Simulation summary

When the reaction MoO2(acac)* → MoO(acac)* + O* on Mo(321) (acac: acetylacetonate) is calculated with rev-vdW-DF2 (remark: this method missed its lab check), the forward activation barrier from the adsorbed reactant is 0.28 eV.
We ran r²SCAN+rVV10//rev-vdW-DF2 on scission of surface-bound CCO into surface-bound CO and a carbon adatom on Ru(0001) (remark: the same calculation in rev-vdW-DF2 missed its lab check) and found that its forward activation barrier from the adsorbed reactant is 0.31 eV.
When the reaction CF3CO* → CF2CO* + F* on Rh(211) is calculated with rev-vdW-DF2 (remark: this method missed its lab check), the forward activation barrier from the adsorbed reactant is 0.90 eV.
When the reaction SiF4* → SiF3* + F* on Ir(111) is calculated with RPBE//rev-vdW-DF2 (remark: the reactant is unbound in this method, so this means little), the forward activation barrier from the adsorbed reactant is 1.38 eV.